Computed values

* intermetallic Ti2IrGa3 (R-3m): hybrid DFT (HSE06) calculated bandgap energy 0.00 eV
* intermetallic Mn2Ni3Zn (P-3m1): DFT (PBEsol) density of states N(E) averaged over approximately EF ± 0.4 eV 0.667 states/eV per atom, spin polarization ratio near the Fermi energy -26.22 %, maximum local spin moment 3.379 μB